Computed values

detailed balance with unit sticking on r2SCAN+rVV10//rev-vdW-DF2 run on RuO₂ adsorbed on the Al-terminated RuAl(100) surface (remark: the same calculation in rev-vdW-DF2 missed its lab check on binding energies) finished: log10(k_des/s⁻¹) at 200 °C = -54.1, log10(k_des/s⁻¹) at 300 °C = -41.6, log10(k_des/s⁻¹) at 400 °C = -32.9
r²SCAN run on amorphous multicomponent oxide with In, Ga and Zn cations in a mole ratio of 4:1:1, In atom (bonded to 5 O; 3.32 Å from the defect) at interstitial H (charge +1; as a hydroxyl; nearest metals In at 2.7 Å, Ga at 2.7 Å, In at 2.7 Å, In at 2.8 Å and In at 2.9 Å) (remark: such values missed their lab check, which had only other elements; a learned potential made the glass) finished: ¹¹⁵In quadrupolar coupling constant C_Q = -331 MHz, asymmetry parameter of the nuclear quadrupole interaction = 0.63